Calculated properties

Compound, Case, Functional, Remark, Result
F at the Rh(111)/TaN(0001) coincidence interface with Ta-terminated WC-type TaN, "one solute per 1.00 nm² of interface, lattice-matched at 16:13 surface cells with a 13.9° twist, mismatch strain of 1.5% and 1.5% taken up by TaN", r²SCAN, "not checked against measurements; an idealized interface, with no sites tried inside the TaN; the host has moments that may be an artifact; the conductor would break within itself first", "E_seg^FS, solute from a bulk substitutional site in Rh to the Rh fracture surface (negative = binding) -3.73 eV"
Mn at the Σ5 (310)[001] symmetric tilt grain boundary in fcc Rh, one solute atom per 0.91 nm², r²SCAN, not checked against measurements, energy change on moving the solute from a substitutional site in bulk Rh to its most stable site on either fracture surface -0.58 eV